* polar orthorhombic (Pca21) HfO2 with La on 12.5% of the cation sites and compensating vacancies on 3.12% of the O sites, with the dopants filling adjacent cation planes in turn, normal to the polar phase's a axis, stress-free, Hf28La4O62 cell: r2SCAN+rVV10 effective CN of La 6.7, mean interatomic distance from La to its bonded neighbors 2.402 Å, effective CN of Hf 6.5, mean interatomic distance from Hf to its bonded neighbors 2.129 Å, effective CN of O 3.2, mean interatomic distance from O to its bonded neighbors 2.140 Å